Within r2SCANh, triclinic Sb32O47Te (P1) is found to have a density of 5.43 g/cm^3. The (100) surface of AgPN2 (I-42d) was studied in DFT-r2SCAN, where its IP equals 5.48 eV. Within derived from HSE06, and from the study of doping limits (r2SCAN, against HSE06's band edges), Na8SrZnW2N8 (C2) is found to have a width of the Fermi-level window between the doping limits of 0.57 eV. Within DFT-r2SCAN, the (111) surface plane of cubic Pb2Mn2O7 (Fd-3m) is found to have an E_surf of 0.68 J m-2. VO2 (Pbca) was studied in DFT-HSE06, where its calculated minimum direct band gap equals 1.72 eV. Within DFT-r2SCAN, hexagonal NaGeN (P6_3mc) is found to have a magnetic moment per atom of 0.00 μ_B/atom. Within DFT-HSE06, CrVO4-type InPO4 (Cmcm) (carriers: electrons) (remark: or more) is found to have a min[E_CB2(k) − E_CB1(k)] for k near the CBM (HSE06) of 3 eV. Within DFT-HSE06, trigonal LiTlBaMg(PO4)2(SO4) (P-3) is found to have a calculated Eg of 3.58 eV.